orthorhombic SnLa2O5(010) slab (Pnma, orthorhombic) by r²SCAN => surface energy 0.96 J/m2
Al2S3 (Cmc21) by r²SCAN+rVV10 => volume 21.7 Å³/atom
tetragonal SnCo2Ti2Se(110) slab (P-4m2, tetragonal), NM calculation by r²SCAN => surface energy 1.96 J/m2
Mg4AuGaSi (P4/mmm) by r²SCAN => density 4.82 g/cm³, energy above competing phases 82 meV/atom, cohesive energy 2.77 eV/atom, states at Fermi level 0.19 per eV per atom
orthorhombic Hg2Ac (Imma, orthorhombic) by isotropic Eliashberg theory in r²SCAN => superconducting temperature by isotropic Eliashberg theory in r2SCAN 3.6 K
orthorhombic RhZrY (Pnma, orthorhombic) by PBEsol => volume 21.6 Å³/atom
monoclinic Zr3Sm2O9 (C2, monoclinic) by r²SCAN (remark: 4f moments left out) => magnetic moment 0.00 μB/atom
tetragonal VNb3O8 (P-4m2, tetragonal) by r²SCAN => bulk modulus 141 GPa